rhombohedral BaCaCuAl intermetallic [R3m], neutral calcium antisite on the barium site, 28-atom cell
functional: HSE06
density of electronic states g(E) within roughly 0.4 eV on either side of the Fermi level: 0.717 states/eV per atom

trigonal PbSi5Ge6 [P3m1], neutral germanium vacancy (site 2 of 6), 36-atom cell
functional: TM
density of electronic states g(E) within roughly 0.4 eV on either side of the Fermi level: 0.178 states/eV per atom

Ti2Pd3Ag [P4/mmm]
functional: BEEF-vdW
density of electronic states g(E) within roughly 0.4 eV on either side of the Fermi level: 0.999 states/eV per atom

trigonal ordered Sn0.25Si0.75 [P3m1], neutral silicon vacancy (site 4 of 9), 36-atom cell
functional: HSE06
density of electronic states g(E) within roughly 0.4 eV on either side of the Fermi level: 0.179 states/eV per atom